Simulation summary

formula, system, method, remark, result
Al substituting for Co at the coincidence interface of B20 CoSi(001) with O-terminated α-quartz SiO2(0001), "substituting on the most compressed Co site, one solute atom per 1.54 nm², matched at 8:7 surface cells, rotated by 0°, SiO2 strained by 2.9% and 1.8%", r2SCAN, "not checked against measurements; an idealized interface, with no sites tried inside the SiO2; the partner has distorted; the host has moments that may be an artifact; the interface was relaxed in a higher electronic state", segregation energy from substitutional solution in the CoSi bulk (negative when the solute is bound) 0.14 eV
C occupying Si sites at the coincidence-lattice interface of B20-structured CoSi(001) against Ti-terminated TiN(111), "one impurity atom per 1.15 nm², near-coincidence match of 6:15 surface cells, in-plane rotation 0°, misfit accommodated by straining TiN 1.5% and -2.4%", r2SCAN, "not checked against measurements; an idealized interface, with no sites tried inside the TiN; may not be fully relaxed; the host has moments that may be an artifact; the interface was relaxed in a higher electronic state", "ΔE_seg for the lowest-energy segregation site, bulk CoSi substitutional reference (negative = attractive) -2.37 eV"
Co substituting for Si at the coincidence interface of B20 CoSi(001) with Ta-terminated WC-type TaN(0001), "substituting for Si 1.0 Å from the interface plane, one antisite atom per 1.54 nm², matched at 8:21 surface cells, rotated by 0°, TaN strained by -0.5% and -1.5%", r2SCAN, "not checked against measurements; an idealized interface, with no sites tried inside the TaN; the host has moments that may be an artifact; the interface was relaxed in a higher electronic state", segregation energy from substitutional solution in the CoSi bulk (negative when the solute is bound) -0.98 eV